Computed values

brookite-type TiO₂ in which zirconium replaces 1 of the titanium atoms in 8 formula units, stress-free, space group P1; r2SCAN+rVV10 (remark: not checked against measurements; the brookite cell's phonons weren't tested); shortest lattice constant: 5.169 Å; middle lattice constant: 5.483 Å; longest lattice constant: 9.282 Å; volume per formula unit: 32.88 Å³; largest displacement from an ideal site: 0.19 Å